Computed values

Ba2Si6P6S5 in C2 by HSE06 → calculated least direct gap 1.99 eV
Sn4Nb in P4/mmm by r²SCAN → volume 26 Å³/atom
NiSr2LiO4 in I4/mmm by r2SCAN+U → calculated least direct gap 1.15 eV
FeVSb2O8 in Pmm2 by r2SCAN+U → largest atomic moment 4.00 μB, magnetisation 0.00 T, lead of parallel spins over the best other order -54 meV per magnetic atom
Zn4CuLa2 in P4/nmm by r²SCAN → magnetic moment 0.0 μB/atom
BaTe2Cl in Cmcm by optB86b-vdW → volume 32 Å³/atom
ZnFeOCl3 in Pmm2 by r2SCAN+U+rVV10 → density 3.39 g/cm³, energy above competing phases 16 meV/atom
RhTe in P-3m1 by r2SCAN+D4 → magnetic moment 0.0 μB/atom
As3PO2S4 in P21/m by r2SCAN+D4 → formation energy -0.7 eV/atom
MgCa5B2N6 in Cmmm by the RPA on formation and cohesion (on PBEsol's orbitals) → formation energy by the RPA -1.08 eV per atom, cohesive energy by the RPA 4.57 eV per atom
Fe7Mn3Mg2O16 in Cm by r2SCAN+U → largest atomic moment 3.99 μB, magnetisation 0.49 T, lead of parallel spins over the best other order -80 meV per magnetic atom
orthorhombic Ni3Sb, compare: mixture by LDA against the same mixture → energy in LDA above the mixture of its competing phases -28 meV per atom